Calculations on Fe₃Ni₄Pt (space group Pmma) with DFT (r2SCAN) yield an average volume per atom of 12 A^3/atom.